Calculated properties

r²SCAN+U gives Cr3W(PO4)6 (P1) a bulk modulus of 62 GPa.
r²SCAN gives Zr₄O₅N₂ (P1, #1) a bulk modulus of 224 GPa.
r²SCAN+rVV10 gives dicesium tin hexaiodide double perovskite a bulk modulus of 14 GPa.
r²SCAN predicts that Sc₅Al₂As (I4/mcm, #140) has a bulk modulus of 74 GPa.
r²SCAN predicts that NASICON LTP has a bulk modulus of 102 GPa.
r²SCAN gives VWMo (C2/m) a bulk modulus of 263 GPa.
r²SCAN gives CaRuO3 (R-3) a bulk modulus of 147 GPa.
r²SCAN gives SrPbGeO4 (P212121) a bulk modulus of 64 GPa.